Calculated properties

Compound  Space group  Case  Method  E_vac − E_VBM [eV]
Ni2W(CN)8  I4/mcm  (112) surface, ending in 2 C over 2 N, from the bulk band edges  r²SCAN  5.63
Ba2BiAlS5 (130) surface  Cmc21  top layer S, then 2 S and S, from the bulk band edges  HSE06  6.09